Simulation summary

DFT-PBE run on FeTiH2 in Cmmm, No. 65, -2.4% isotropic strain within the (001) plane finished: magnetic moment = 0.00 μB/atom
optB88-vdW run on AlTlSSe in R3m, No. 160, +2.25% isotropic strain within the (0001) plane finished: softest optical mode frequency at q = 0 (negative if unstable) = 46.68 1/cm